Compound	Symmetry	System	Functional	Remark	Energy of formation [eV]
intermetallic CaLa2Pt2	P4/mbm, #127	neutral Pt_i, 30 atoms per supercell, pure elements as reference	r²SCAN+SOC	doubtful: it includes the strain energy of another functional's geometry	-0.31
Cs2TeCl4Br2	I4/mmm, #139	neutral V_Cs, 36 atoms per supercell, pure elements as reference	TPSS	doubtful: it includes the strain energy of another functional's geometry	4.64
Pd5Sn	R32	neutral Sn-on-Pd antisite (next to 10 Pd and 2 Sn), 24-atom cell, Sn-rich	r²SCAN+rVV10	-	-1.24
NaLa2IrO6 (sodium lanthanum iridium oxide)	P21/c, #14	neutral Li_i, 40 atoms per supercell, pure elements as reference	vdW-DF2	doubtful: it includes the strain energy of another functional's geometry	-1.27
intermetallic NbFeIrAl	F-43m, #216	neutral V_Nb, 32 atoms per supercell, pure elements as reference	PBEsol	-	2.40
NaCd2GaO4 (sodium cadmium gallium oxide)	I-42m, #121	neutral O_i, 40 atoms per supercell, pure elements as reference	PBEsol	-	1.22
Y6PAs5	C2/m, #12	neutral V_As (site 3 of 3), 36 atoms per supercell, pure elements as reference	HSE06	doubtful: it includes the strain energy of another functional's geometry	3.53
In2AlAs3	P-3m1	neutral As vacancy (next to 6 In), 24-atom cell, from the pure elements	SevenNet-0 (machine-learned potential)	-	0.40
intermetallic TaMo	P4/nmm, #129	neutral Mo_Ta (next to 5 Mo and 9 Ta), 32-atom host supercell, Ta-rich regime	HSE06	doubtful: it includes the strain energy of another functional's geometry	0.41
Ti3NbGe5Si3	P2, #3	neutral Nb_Ge (next to 8 Ge, 2 Nb, 1 Si and 3 Ti), 36 atoms per supercell, pure elements as reference	PET-OMAD-S (machine-learned potential)	-	1.31
GeSi3C	Cm	neutral Ge vacancy (next to 3 C and 1 Si), 40-atom cell, from the pure elements	r²SCAN+SOC	-	3.37
CuTe2Se2	P-1, #2	neutral Se_Te, 30 atoms per supercell, pure elements as reference	r2SCAN	-	0.07